Calculated properties

PBEsol predicts that ordered NiGe0.5Si0.5 (P21, monoclinic) (remark: doubtful: it includes the strain energy of another functional's geometry) has an energy of formation of -0.34 eV/atom.

LDA gives ordered Na0.5Li0.5VO2 (P-3m1, trigonal) (remark: doubtful: it includes the strain energy of another functional's geometry) an energy of formation of -2.60 eV/atom.

LDA predicts that ordered AlTe0.25Se0.25S0.5 (P3m1, trigonal) has an energy of formation of -0.68 eV/atom.

rev-vdW-DF2 gives WZrS2Se2 (P3m1) an energy of formation of -0.93 eV/atom.

PET-OMat-S (machine-learned potential) predicts that Rh2NiCu (Cm) has an energy of formation of 0.08 eV/atom.

r²SCAN gives AlB2-type HfB2 an energy of formation of -1.08 eV/atom. In the lab, HfB2 (P6/mmm) shows a formation enthalpy of -328.9 kJ/mol (hexagonal, 298 K).

MACE-MPA-0 (machine-learned potential) predicts that ZrTiGe2Si2 (C2) has an energy of formation of -0.45 eV/atom.

MACE-MPA-0 (machine-learned potential) gives TaY2AsO8 (Cm, monoclinic) an energy of formation of -2.83 eV/atom.

PET-OMat-S (machine-learned potential) predicts that Fe2Ni (Fm-3m, cubic) has an energy of formation of 0.48 eV/atom.

MACE-MPA-0 (machine-learned potential) gives CuCo3PtNi3 (P-4m2) an energy of formation of 0.00 eV/atom.

WC gives SrPbSn2O6 (I-42m) (remark: doubtful: it includes the strain energy of another functional's geometry) an energy of formation of -1.96 eV/atom.

PBE gives Li2ReMoO6 (R-3) an energy of formation of -1.88 eV/atom.

WC gives ordered Ti0.25Zr0.75O2 (Pmm2, orthorhombic) (remark: doubtful: it includes the strain energy of another functional's geometry) an energy of formation of -3.43 eV/atom.

LDA predicts that Mn2K3Cl7 (I4/mmm, tetragonal) (remark: doubtful: it includes the strain energy of another functional's geometry) has an energy of formation of -1.54 eV/atom.

rVV10 gives ordered PbSn0.5Ge0.5F4 (P4mm, tetragonal) an energy of formation of -2.41 eV/atom.

MACE-MPA-0 (machine-learned potential) predicts that HfZnCu2O4 (P-3m1, trigonal) has an energy of formation of -1.62 eV/atom.

PW91 gives AuAg3In3Ga (Amm2) (remark: doubtful: it includes the strain energy of another functional's geometry) an energy of formation of -0.03 eV/atom.

PBE gives ZnLa4CaSe8 (I-4, tetragonal) an energy of formation of -1.75 eV/atom.

WC gives ordered TiNiGe0.25Si0.75 (Pm, monoclinic) (remark: doubtful: it includes the strain energy of another functional's geometry) an energy of formation of -0.85 eV/atom.

MACE-MPA-0 (machine-learned potential) predicts that ScTaNi2Ga2 (Pmc21) has an energy of formation of -0.48 eV/atom.

PBE gives LuNi4C4 (P42/n) an energy of formation of 0.12 eV/atom.

PBEsol predicts that Mo3Co (Pm-3n) has an energy of formation of 0.06 eV/atom.

PET-OMat-S (machine-learned potential) gives Al5W (P6322, hexagonal) an energy of formation of -0.15 eV/atom.

SevenNet-l3i5 (machine-learned potential) gives ordered Hf0.5Zr0.5Se2 (P21/m, monoclinic) an energy of formation of -1.26 eV/atom.

rev-vdW-DF2 gives ordered NbS1.5Se0.5 (P3m1, trigonal) an energy of formation of -1.12 eV/atom.

PET-OMat-S (machine-learned potential) predicts that AsSbSeTe2 (Cm) (remark: doubtful: it relaxed to a cell whose proportions differ from the given one's by over 8%) has an energy of formation of -0.11 eV/atom.

SCAN gives Ag2In2SnSb (P-4m2) (remark: doubtful: it includes the strain energy of another functional's geometry) an energy of formation of 0.01 eV/atom.

PET-MAD-S 1.6+D3(BJ) (machine-learned potential) gives ordered InAs0.5Sb0.5 (P-4m2, tetragonal) an energy of formation of -0.26 eV/atom.

SCAN predicts that NiTiSi4 (R-3m, rhombohedral) (remark: doubtful: it includes the strain energy of another functional's geometry) has an energy of formation of -0.34 eV/atom.

PBE+D3 predicts that Al2PAs (R3m) (remark: doubtful: it includes the strain energy of another functional's geometry) has an energy of formation of -0.55 eV/atom.

PBEsol gives Al2BiLaO6 (Imm2, orthorhombic) an energy of formation of -2.76 eV/atom.

PBEsol predicts that TiSi2C3 (P3m1, trigonal) has an energy of formation of -0.13 eV/atom.